Computed values

| compound | symmetry | system | theory | result |
|---|---|---|---|---|
| CuPtCrF₆ | P3̄1c, No. 163 | - | DFT (r2SCAN) | total magnetic moment per atom 0.38 μ_B/atom |
| WHfTe₄ | - | sheet, +1.5% biaxial strain in its plane | DFT-PBE | lowest zone-center optical phonon frequency (negative if imaginary) 55.54 cm⁻¹ |
| ordered InTe₀.₅S₀.₅ | Fmmm, No. 69 | +3.6% shear strain between [100] and [010] | DFT (LDA) | energy difference ΔE with respect to the unstrained lattice 0.663 meV per atom; shear stress 0.237 GPa |
| GeSi₂O₆ | C2, No. 5 | - | DFT-PBEsol | lattice parameter along the a axis 8.647 Å; unit-cell parameter b 4.914 Å; lattice parameter c 5.497 Å; calculated density 3.196 g/cm³; average nearest-neighbor distance ⟨dNN⟩ 1.635 Å; β (conventional cell) 90.63 ° |